Simulation summary

- wurtzite GaSb (11-20) surface in P6_3mc, t_film = 8.6 Å: PBEsol ⟨dNN⟩ 2.623 Å, z_max − z_min of the slab's atomic positions 6.947 Å, smallest interatomic separation 2.606 Å
- CoFeNi (11-20) surface in P3m1, t_film = 6.1 Å: PBEsol ⟨dNN⟩ 2.366 Å, z_max − z_min of the slab's atomic positions 4.931 Å, smallest interatomic separation 2.310 Å
- ordered KCl0.5Br0.5 (11-20) surface in R-3m, t_film = 8.8 Å: LDA ⟨dNN⟩ 3.011 Å, z_max − z_min of the slab's atomic positions 6.726 Å, smallest interatomic separation 2.963 Å
- C2CrMo3N2 (11-20) surface in P-3m1, t_film = 7.1 Å: PBEsol (remark: doubtful) ⟨dNN⟩ 2.027 Å, z_max − z_min of the slab's atomic positions 5.510 Å, smallest interatomic separation 1.899 Å
- epsilon-FeSi in P213, (001) surface, 6.7 Å film: PBE (remark: doubtful) ⟨dNN⟩ 2.303 Å, z_max − z_min of the slab's atomic positions 5.180 Å, smallest interatomic separation 2.289 Å
- AgCo (11-20) surface in R-3m, t_film = 8.0 Å: PBEsol ⟨dNN⟩ 2.477 Å, z_max − z_min of the slab's atomic positions 6.959 Å, smallest interatomic separation 2.281 Å
- rutile O2V (001) surface in P4_2/mnm, t_film = 5.6 Å: PBEsol ⟨dNN⟩ 1.773 Å, z_max − z_min of the slab's atomic positions 4.412 Å, smallest interatomic separation 1.739 Å
- tetragonal HfO2 (100) surface, t_film = 7.1 Å: r2SCAN ⟨dNN⟩ 2.010 Å, z_max − z_min of the slab's atomic positions 5.633 Å, smallest interatomic separation 1.997 Å